Computed values

Compound & Symmetry & Method & Mean distance from the Zn site to its 3 nearest neighbours [Å] \\
\hline
Au$_2$ZnSiS$_3$Se & Cm, No. 8 & DFT (r2SCAN) & 2.361 \\